ωB97X-D3(BJ) predicts that gaseous MnO2Cl⁺ (doublet, cation of: chlorodioxomanganese) has a zero-point vibrational energy (ZPVE) of 0.147 eV.